Computed values

With HSE06, we obtain for the neutral hydrogen interstitial (Hᵢ) in Sr₂FeTaO₆ in Fm-3m, No. 225 (30-atom cell, from the pure elements) (remark: not the ground state; doubtful: it includes the strain energy of another functional's geometry) a defect formation energy of 3.45 eV. Calculations on a neutral vacancy on the cesium sublattice (V_Cs) in Cs₂Te₃ in Immm, No. 71 (35-atom cell) with r2SCAN yield a calculated largest eigenvalue gap in the neighborhood of the Fermi level of 0.852 eV and a calculated HOMO-LUMO energy gap ΔE_HL of 0.000 eV.